(010)-oriented ZnTa<sub>2</sub>Ti<sub>2</sub> surface in Fmmm, thickness t = 4.3 Å; r2SCAN meta-GGA; work function: 4.3 eV
(100)-oriented NbK<sub>2</sub>RbO<sub>4</sub> surface in I-42m, thickness t = 5.9 Å; DFT (PBEsol); surface energy: 0.3 J/m²
Cd5HgS4Se2 in P3m1; HSE06 hybrid DFT; calculated widest gap near the Fermi level: 1.296 eV; calculated gap between filled and empty levels: 1.296 eV
(11-20)-oriented YFrO<sub>2</sub> surface in P6<sub>3</sub>/mmc, thickness t = 5.3 Å; DFT (PBEsol); calculated smallest direct gap: 1.432 eV
BaHfAu2Ga2 in P-6m2; HSE06 hybrid DFT (remark: doubtful: it includes the strain energy of another functional's geometry); energy of formation: -0.6 eV per atom
(101)-oriented Sn<sub>2</sub>Ni<sub>4</sub>Ca surface in I4/mcm, thickness t = 10.9 Å; HSE06 hybrid DFT (remark: doubtful: it includes the strain energy of another functional's geometry); surface energy: 1.4 J/m²
Au<sub>6</sub>CaSi<sub>2</sub> in P4/mmm, neutral Si-on-Au antisite defect (SiAu) (8-fold site), 36-atom cell, chemical potentials of the pure elements; HSE06 hybrid DFT (remark: doubtful: it includes the strain energy of another functional's geometry); defect formation energy: 0.8 eV
TlOsCl<sub>6</sub> in R-3m, neutral Tl vacancy (VTl), 32-atom simulation cell; BLYP; calculated widest gap near the Fermi level: 0.593 eV; calculated gap between filled and empty levels: 0.000 eV
HfMoSn2Se8 in #12; r²SCAN+rVV10; density of states within about 0.4 eV of the Fermi level: 0.374 states/eV per atom; spin polarisation near the Fermi level: 41.13 %; largest spin moment on one atom: 1.708 μB
(001)-oriented ZnMgSr surface in P4/nmm, thickness t = 8.0 Å; r²SCAN+rVV10+SOC (remark: doubtful); density of states within about 0.2 eV of the Fermi level: 0.801 states/eV per atom
Pt<sub>6</sub>VTa in P4/mmm, substitutional Nb impurity at the vanadium site (Nb<sub>V</sub>), 1/4 substitution; DFT (PBEsol); substitution energy: -0.4 eV
ZnHg<sub>2</sub>Te<sub>3</sub> in I-4m2; HSE06 hybrid DFT; energy of formation: -0.4 eV per atom